DFT results

Q: What does PBE+D3(BJ) give for a free-standing 2D crystal of dibismuth tritelluride (R3̄m) (N = 3 layers)?
A: The computed minimum vertical band gap is 0.448 eV.
In the lab, bulk Bi2Te3 (R-3m) shows a smallest direct gap of 0.18 eV.

Task: estimate the PBE+D3(BJ) result for Zn substituting for Li (Zn_Li) (9-fold site) in hexagonal trilithium phosphide ((0001)-oriented, in-plane biaxial strain of +2%, 1 of 54 sites doped) (remark: doubtful).
Answer: total magnetization of the cell 0.229 μB and max. atomic spin moment ms 0.018 μB

Q: What does rSCAN give for a neutral Ca vacancy (V_Ca) in Ca₃Cl₃P (Pm3̄m) (28 atoms per supercell, pure elements as reference) (remark: doubtful: it includes the strain energy of another functional's geometry)?
A: The ΔEf is 5.77 eV.

Q: What does HSEsol give for a sheet of WTe2?
A: The electron affinity is 3.56 eV.